Computed values

(10$\bar{1}$1)-oriented SrBaSeS surface (R3m), terminated by half a plane of Ba, with S beneath, from the bulk band edges by DFT-HSE06 → IP 4.02 eV
(100)-oriented Sn$_2$SiS$_4$ surface (P2$_1$/c), Sn-terminated, with S beneath, from the bulk band edges by DFT-HSE06 → IP 5.41 eV
TeO3 (Pnna), (010) surface, ending in half a plane of O over O and Te, from the bulk band edges by DFT-HSE06 → IP 10.55 eV
(11$\bar{2}$0)-oriented LiNbO3-type zinc metagermanate surface, O-terminated, with O and O beneath, from the bulk band edges by DFT-HSE06 → IP 9.15 eV
(100)-oriented Mo$_4$ThK$_4$O$_{16}$ surface (I4$_1$/a), terminated by O (out of MoO), with K, O, Mo (out of MoO) and 2 O beneath, from the bulk band edges by DFT-r2SCAN → IP 7.22 eV
(310)-oriented MoTa$_2$O$_6$ surface (C2/m), Mo-terminated, with O (out of TaO), O, O, Ta (out of TaO) and O beneath, from the bulk band edges by DFT-r2SCAN → IP 4.83 eV
(001)-oriented SnMgAg$_2$Se$_4$ surface (I$\bar{4}$2m), terminated by half a plane of Ag, with 2 Se beneath, from the bulk band edges by r²SCAN+rVV10 → IP 5.25 eV
(100)-oriented elpasolite BiKRb$_2$F$_6$ surface, F-terminated, with 2 Rb beneath, from the bulk band edges by DFT-r2SCAN → IP 5.95 eV
(001)-oriented tetragonal calcium titanate perovskite surface, TiO$_2$-terminated, with CaO beneath, from the bulk band edges by DFT-r2SCAN → IP 6.60 eV
Ba12FeSi3S20 (Pm), (012) surface, ending in 2 Ba over 2 S, Ba2S2, 4 S, 2 Ba, Si2S2 and SiS2, from the bulk band edges by r²SCAN+rVV10 → IP 4.22 eV
(001)-oriented InMg$_2$CuSe$_4$ surface (Cm), Cu-terminated, with Se beneath, from the bulk band edges by r²SCAN+rVV10 → IP 4.53 eV
La2ScCrS6 (P21/c), (010) surface, ending in S over S and La, from the bulk band edges by DFT-r2SCAN → IP 6.22 eV